We ran r²SCAN+rVV10 on Ba₂LaGeSe₅ (Cmc2₁, No. 36) and found that its elastic stiffness C44 is 15.6 GPa, its elastic stiffness C55 is 28.4 GPa and its elastic stiffness C66 is 22.7 GPa.
We ran r2SCAN meta-GGA on Sc₂InSe₄ (Cmcm, No. 63) and found that its elastic stiffness C44 is 30.4 GPa, its elastic stiffness C55 is 13.9 GPa and its elastic stiffness C66 is 35.6 GPa.
We ran r2SCAN meta-GGA on NbNi₄P₁₆ (C2/c, No. 15) and found that its elastic stiffness C11 is 271 GPa, its elastic stiffness C12 is 74.1 GPa, its elastic stiffness C13 is 69.0 GPa, its elastic stiffness C22 is 228 GPa, its elastic stiffness C23 is 71.4 GPa and its elastic stiffness C33 is 258 GPa.
We ran r2SCAN meta-GGA on MgZnMo2N4 (P-3m1) and found that its elastic stiffness C11 is 539 GPa, its elastic stiffness C12 is 163 GPa, its elastic stiffness C13 is 89.8 GPa, its elastic stiffness C33 is 613 GPa, its elastic stiffness C44 is 68.8 GPa and its elastic stiffness C14 is -13.4 GPa.
We ran r²SCAN+rVV10 on Ba₂Ca₂Sb₂Se (I4/mmm, No. 139) and found that its elastic stiffness C11 is 90.6 GPa, its elastic stiffness C12 is 10.1 GPa, its elastic stiffness C13 is 10.7 GPa, its elastic stiffness C33 is 85.0 GPa, its elastic stiffness C44 is 13.5 GPa and its elastic stiffness C66 is 20.6 GPa.
We ran r2SCAN meta-GGA on iridium ditelluride (IrTe₂) (C2/m, No. 12) and found that its elastic stiffness C11 is 215 GPa, its elastic stiffness C12 is 66.4 GPa, its elastic stiffness C13 is 69.5 GPa, its elastic stiffness C22 is 196 GPa, its elastic stiffness C23 is 58.0 GPa and its elastic stiffness C33 is 111 GPa.
When Ca2TiTaO6 (P21/m) is calculated with r²SCAN+U, the elastic stiffness C46 is 2.1 GPa.
We ran r2SCAN meta-GGA on RbSmP₄O₁₂ (C2/c, No. 15) and found that its elastic stiffness C46 is 8.3 GPa.
When perovskite europium manganite is calculated with r²SCAN+U, the elastic stiffness C44 is 96.8 GPa, the elastic stiffness C55 is 65.4 GPa and the elastic stiffness C66 is 106 GPa.
When Zr4CuGa (I422) is calculated with r2SCAN meta-GGA, the elastic stiffness C11 is 180 GPa, the elastic stiffness C12 is 71.0 GPa, the elastic stiffness C13 is 91.4 GPa, the elastic stiffness C33 is 150 GPa, the elastic stiffness C44 is 26.2 GPa and the elastic stiffness C66 is 55.4 GPa.
When C₈H₂₂I₆N₂ (P-1, No. 2) is calculated with r²SCAN+rVV10, the elastic stiffness C11 is 24.0 GPa, the elastic stiffness C12 is 7.8 GPa, the elastic stiffness C13 is 19.8 GPa, the elastic stiffness C22 is 17.5 GPa, the elastic stiffness C23 is 6.1 GPa and the elastic stiffness C33 is 25.2 GPa.
When RbVO(P₂O₇) (P2₁/c, No. 14) is calculated with r2SCAN meta-GGA, the elastic stiffness C46 is -3.3 GPa.
When Ru₆AlSi₅ (Immm, No. 71) is calculated with r2SCAN meta-GGA, the elastic stiffness C44 is 80.7 GPa, the elastic stiffness C55 is 190 GPa and the elastic stiffness C66 is 86.4 GPa.
When CaNiCu₁₁ (C2/m, No. 12) is calculated with r2SCAN meta-GGA, the elastic stiffness C11 is 213 GPa, the elastic stiffness C12 is 92.5 GPa, the elastic stiffness C13 is 91.3 GPa, the elastic stiffness C22 is 180 GPa, the elastic stiffness C23 is 112 GPa and the elastic stiffness C33 is 173 GPa.
We ran r²SCAN+rVV10 on KPrGeSe₄ (P2₁, No. 4) and found that its elastic stiffness C46 is 0.2 GPa.
When Ti6Ni2N (C2/m) is calculated with r2SCAN meta-GGA, the elastic stiffness C46 is 8.0 GPa.
We ran r2SCAN meta-GGA on Sc2RuRh (Fm-3m) and found that its elastic stiffness C11 is 273 GPa, its elastic stiffness C12 is 92.4 GPa and its elastic stiffness C44 is 55.5 GPa.
When Zr4VN4 (I4/m) is calculated with r2SCAN meta-GGA, the elastic stiffness C16 is -1.9 GPa.
We ran r2SCAN meta-GGA on NdPt₂Si₂ (P4/nmm, No. 129) and found that its elastic stiffness C11 is 250 GPa, its elastic stiffness C12 is 86.1 GPa, its elastic stiffness C13 is 135 GPa, its elastic stiffness C33 is 243 GPa, its elastic stiffness C44 is 79.0 GPa and its elastic stiffness C66 is 23.3 GPa.
We ran r²SCAN+rVV10 on C₂₀H₃₆Sn₂ (P-1, No. 2) and found that its elastic stiffness C44 is 5.9 GPa, its elastic stiffness C55 is 8.4 GPa, its elastic stiffness C66 is 6.8 GPa, its elastic stiffness C14 is -0.1 GPa, its elastic stiffness C15 is 2.6 GPa and its elastic stiffness C16 is -4.8 GPa.
When LaMgAg₂Au₄ (R-3m, No. 166) is calculated with r2SCAN meta-GGA (remark: elastically unstable), the elastic stiffness C11 is 137 GPa, the elastic stiffness C12 is 80.3 GPa, the elastic stiffness C13 is 68.1 GPa, the elastic stiffness C33 is 85.8 GPa, the elastic stiffness C44 is 10.3 GPa and the elastic stiffness C14 is -18.7 GPa.
When C4H10N16O8 (P-1) is calculated with r²SCAN+rVV10, the elastic stiffness C45 is 1.5 GPa, the elastic stiffness C46 is 0.0 GPa and the elastic stiffness C56 is 2.1 GPa.
When Ba2BiScO6 (Fm-3m) is calculated with r2SCAN meta-GGA, the elastic stiffness C11 is 259 GPa, the elastic stiffness C12 is 77.1 GPa and the elastic stiffness C44 is 86.9 GPa.
When cascandite (CaScSi₃O₈(OH)) is calculated with r2SCAN meta-GGA, the elastic stiffness C44 is 63.1 GPa, the elastic stiffness C55 is 29.4 GPa, the elastic stiffness C66 is 47.0 GPa, the elastic stiffness C14 is -1.8 GPa, the elastic stiffness C15 is -7.1 GPa and the elastic stiffness C16 is -17.8 GPa.